Calculated properties

At the r2SCAN level, Mn12Si3Ge (Pm-3m) (remark: doubtful) shows a mixing energy relative to Mn3Si and Mn3Ge in the Fm-3m structure of 4.027 meV atom⁻¹.